formula, space group, method, volume per atom [Å³ per atom]
GeZnTe2, R-3m, DFT (LDA), 23.7